DFT results

| Formula | Space group | Case | Theory | Remark | Result |
|---|---|---|---|---|---|
| Al3Ta | I4/mmm, No. 139 | stoichiometric composition, Strukturbericht D0_22 | PBEsol + transition-state theory with r²SCAN vibrations | the same calculation in r2SCAN missed its lab check on diffusion in compounds; a lower path may exist | Arrhenius activation energy at 300 °C of the net-transport (not tracer) diffusivity of Ta (in the basal plane) 4.01 eV; log10 of the net-transport (not tracer) diffusivity of Ta in cm²/s at 100 °C (in the basal plane) -54.8; log10 of the net-transport (not tracer) diffusivity of Ta in cm²/s at 300 °C (in the basal plane) -35.9; log10 of the net-transport (not tracer) diffusivity of Ta in cm²/s at 400 °C (in the basal plane) -30.7 |
| TaSi2 | P6222, No. 180 | Ta-rich by 0.2 at.% | r²SCAN + transition-state theory with r²SCAN vibrations | this method missed its lab check on diffusion in compounds; a lower path may exist | Arrhenius activation energy at 300 °C of the net-transport (not tracer) diffusivity of Ta (along c) 1.67 eV; log10 of the net-transport (not tracer) diffusivity of Ta in cm²/s at 100 °C (along c) -27.2; log10 of the net-transport (not tracer) diffusivity of Ta in cm²/s at 300 °C (along c) -19.3; log10 of the net-transport (not tracer) diffusivity of Ta in cm²/s at 400 °C (along c) -17.1; prefactor of the net-transport (not tracer) diffusivity of Ta (along c) 2e-05 cm²/s; activation volume of the net-transport (not tracer) diffusivity of Ta (along c) 0.24 atomic volumes |